{"compound": "an isolated pair of neutral Fe and Co atoms", "system": "lowest electronic state found, relative to the separate atoms", "method": "scalar-relativistic r2SCAN", "remark": "not checked against measurements; r2SCAN's free Co atom has a configuration that isn't the lowest in CCSD(T)", "interaction potential at an internuclear distance of 1.4 Å [eV]": 5.619, "interaction potential at an internuclear distance of 1.5 Å [eV]": 2.261, "interaction potential at an internuclear distance of 1.6 Å [eV]": 0.289, "interaction potential at an internuclear distance of 1.8 Å [eV]": -1.467, "interaction potential at an internuclear distance of 2 Å [eV]": -1.963}
{"compound": "Hf (hafnium)", "space_group": "P63/mmc", "system": "diffusion of interstitial Co", "method": "DFT (r2SCAN)", "remark": "not checked against measurements; a lower path may be missing", "E_sol of Co at the highest saddle point (μ_Co = E_bulk) [eV]": 1.62}
{"compound": "bare m-HfO2(-111) surface", "system": "surface Hf atom (bonded to 5 O, and to F of the adsorbate; 1.4 Å below the adsorbate-free surface's top heavy atom) beside reacted XeF2 (split into Xe (on Hf) and 2 × F (on Hf)), coverage = 0.76/nm2", "method": "PBEsol ΔSCF on r2SCAN+rVV10 geometries", "remark": "its lab check passed, but had no case like this; other products may be lower; less sure for a transition metal in a compound", "Hf 4f7/2 binding energy shift relative to the substrate peak [eV]": 0.08}
{"compound": "elementary step SiI* + H* → HI* + Si* on tetragonal WSi2(112) with Si termination", "method": "RPBE//rev-vdW-DF2", "remark": "only an estimate, as no saddle converged", "activation energy relative to the separately adsorbed reactants [eV]": 1.50}
{"compound": "SiHCl2 adsorbed on Si-terminated tetragonal MoSi2(112) precovered with 4.0 N(CH3)2 per nm²", "system": "in-plane cell area 1.24 nm²", "method": "r2SCAN+rVV10//rev-vdW-DF2", "remark": "the same calculation in rev-vdW-DF2 missed its lab check on clean surfaces", "formation energy w.r.t. HCl(g) + SiH4(g) + H2(g) [eV]": -2.00}
{"compound": "amorphous phase of In-Ga-Zn-O with 10:1:1 cation stoichiometry", "system": "O atom (bonded to 2 In and 1 Ga at 1.83 to 2.13 Å) (the lower in coupling of 2 such), pristine structure from quench run 1", "method": "HSE06 on r2SCAN geometries", "remark": "such values missed their lab check; a learned potential made the glass; the sign means little, as η is near 1", "C_Q(¹⁷O) [MHz]": -4.19}
{"compound": "the gas-phase reaction TaF4(NHMe) → TaF4 + NHMe", "method": "ωB97M(2)//PBE0-D3(BJ)", "remark": "not checked against measurements", "ΔH_diss(298 K) of the bond [kJ/mol]": 392.9}
{"compound": "gas-phase reaction Zr(tBu)Cl3 → ZrHCl3 + Me2C=CH2", "method": "transition-state theory on ωB97M(2)//PBE0-D3(BJ)", "remark": "not checked against measurements", "log10 k∞ (s⁻¹) at 200 °C": -0.7, "log10 k∞ (s⁻¹) at 300 °C": 1.8, "log10 k∞ (s⁻¹) at 400 °C": 3.6}
{"compound": "extra Cu atom in organosilicate low-k glass (SiCOH) with one methyl group bonded to each Si", "system": "net charge -1, mean of per-cell minimum-energy sites", "method": "DFT (r2SCAN)", "remark": "this method missed its lab check; the glass is a bond-switching model", "nearest-neighbor distance of Cu [Å]": 1.65}
{"compound": "zinc-blende indium phosphide", "system": "In-site vacancy complexed with a P-site vacancy, charge state 0", "method": "DFT (r2SCAN)", "average Bader charge of 3 P atoms 2.9 Å from the defect center [e]": -0.67, "average Bader charge of 3 In atoms 3.7 Å from the defect center [e]": 0.76, "average Bader charge of 6 In atoms 4.3 Å from the defect center [e]": 0.79, "average Bader charge of 3 In atoms 5.1 Å from the defect center [e]": 0.80, "average Bader charge of 2 P atoms 5.3 Å from the defect center [e]": -0.82}
{"compound": "β-Si3N4(0001) with 6.0 NH2 and 6.0 NH per nm²", "system": "Mo atom (in F4H2MoN; bonded to 4 F and N, and to N of the surface) of the adsorbed product of the step N-MoF5* + NH3 → N-MoF4(NH2)* + HF (earlier: MoF6 binds at N-H and loses F as HF), coverage 0.67 per nm²", "method": "r2SCAN ΔSCF on r2SCAN+rVV10 geometries", "remark": "its lab check passed, but had no case like this; its calibration, in a metal, may not carry over; the product may have lower forms; less sure, as electrons probably drifted into a level that the hole pulls down; functionals disagree widely; less sure for a transition metal in a compound", "molybdenum 3d5/2 ionisation energy referred to the adsorbate-free surface's vacuum level after calibration against a single measured line [eV]": 235.75}
{"compound": "Ta_5/hydroxylated α-Al2O3(0001) with 15.3 μ-OH per nm²", "system": "lowest total energy among the structures sampled, no cluster-surface reaction", "method": "DFT (PBEsol)", "remark": "the same calculation in r2SCAN+rVV10 missed its lab check; rests on an intact structure that is metastable against reacting with the surface", "Eb/n relative to isolated adatoms (positive = attractive) [eV]": 4.08, "energy cost of splitting off one atom as an isolated adatom [eV]": 5.45, "formation energy per atom relative to the bulk metal [eV]": 3.22, "binding energy per atom relative to free atoms (positive = bound) [eV]": 5.71, "energy required to break up into separate 3- and 2-atom clusters on the surface [eV]": 7.03}
{"compound": "Ti2CN", "space_group": "I41/amd", "system": "diffusion of interstitial Ag, alloy with an ordered atomic arrangement", "method": "PBEsol on r2SCAN geometries", "remark": "not checked against measurements", "diffusion barrier along [100] [eV]": 1.80, "migration barrier in all three dimensions [eV]": 1.84, "E_sol of Ag at the highest saddle point (μ_Ag = E_bulk) [eV]": 12.30, "relative energy of the true interstitial configuration, referenced to the most stable configuration with the atom on a host site [eV]": 0.97, "Em for the direct interstitial mechanism, solute never residing on a host site [eV]": 0.87}
{"compound": "interstitial O in amorphous InGaZnO4 of low density (4.75 g/cm³)", "system": "at a site where it rests at charge 0 as a peroxide ion, with O bonded to In at 2.17 Å, In at 2.25 Å, and O bonded to Zn at 2.09 Å, In at 2.16 Å", "method": "HSE06 (relaxed in HSE06)", "remark": "a learned potential made the glass; not checked against measurements, and a related check on crystals missed; the RPA puts such levels lower in energy; one site in one model; includes a lasting rearrangement of the glass", "transition level (0/2−) below Ec [eV]": 1.02}
{"compound": "1,2,4-triazole adsorbed on bare Cu(111)", "system": "coverage 1.14 × 10¹⁴ cm⁻², molecular state", "method": "r2SCAN+rVV10", "shortest interfacial N-Cu bond, adsorbate N to substrate Cu [Å]": 2.01, "largest Δr(C–N) upon adsorption [Å]": -0.013, "largest Δr(N–H) upon adsorption [Å]": 0.013, "largest Δr(C–H) upon adsorption [Å]": 0.001}
{"compound": "amorphous In-Ga-Zn oxide (In:Ga:Zn = 1:3:2)", "system": "Ga atom (with a share of the trapped electrons; neighbours O at 1.84, 1.88 and 1.92 Å; nearest metal In at 2.65 Å; 4.57 Å from the defect) at interstitial H (charge -1; as a hydroxyl; nearest metals Ga at 2.4 Å, Zn at 2.5 Å, Zn at 2.5 Å, Zn at 2.7 Å and Ga at 2.7 Å)", "method": "LAK on r2SCAN geometries", "remark": "such values missed their lab check; a learned potential made the glass; metals trap two of the electrons, and in HSE06 such forms are almost never as stable as charge +1; includes a lasting rearrangement of the glass; the sign means little, as η is near 1", "⁷¹Ga quadrupolar coupling constant C_Q [MHz]": 12.6, "asymmetry parameter η of the electric field gradient tensor": 0.95}